Simulation summary

CaCdF4 (P4/mmm), +1.6% biaxial strain in the (100) plane
functional: PET-OMAD-S+D3(BJ) (machine-learned potential)
lowest zone-center optical phonon frequency (negative if imaginary): 105.3 cm^-1